First-principles data

1. MoHfS4 [Pm, No. 6]: HISS+SOC (remark: doubtful) calculated band gap 0.3 eV
2. W2V5Hf [I4/mmm, No. 139]: r²SCAN+SOC volume per atom 15 Å3/atom
3. W2V [I4/mmm, No. 139], +3% shear strain between [001] and [110]: MACE-MPA-0 (machine-learned potential) strain energy 3.623 meV/atom, τ 2.562 GPa
4. Heusler Co2FeSn [Fm-3m]: HSE06 hybrid DFT ΔEf -0.2 eV atom⁻¹
5. B20 ruthenium monosilicide: GAM volume per atom 12 Å3/atom
6. MoTa3N2 [P3m1, No. 156]: PET-OMat-S (machine-learned potential) volume per atom 13 Å3/atom
7. GaNbO4 [F-43m]: BEEF-vdW GH 15.71 GPa, Hill Young's modulus EH 44.38 GPa, second-order elastic constant C11 98.51 GPa, second-order elastic constant C12 78.06 GPa, second-order elastic constant C44 20.95 GPa
8. SnTl2STe2 [P3m1, No. 156]: r2SCAN meta-GGA ΔEf -0.3 eV atom⁻¹